Within GGA-PBE, TaAl12 intermetallic (Im-3) is found to have a bulk elastic modulus of 82 GPa.
WZ GaAs(10-10) (slab thickness = 6.9 Å) was studied in GGA-PBEsol, where its calculated VBM–CBM gap equals 1.07 eV. When bulk GaAs (phase not stated) is measured, the band gap is 1.43 eV (near room temperature).
SnWO4 (tin tungsten oxide) (I4_1md) was studied in r²SCAN, where its calculated VBM–CBM gap equals 0.00 eV. Experimentally, SnWO4 (β (cubic), P213) has a band gap of 2.7 eV (direct, approximate).
Within GGA-PBEsol, the (11-20) face of RuCo intermetallic (R-3m) (slab thickness = 5.2 Å) (remark: not the ground state) is found to have an average nearest-neighbor distance of 2.439 angstrom, a slab thickness d between the centres of the outermost atoms of 3.638 angstrom and a shortest interatomic distance of 2.426 angstrom.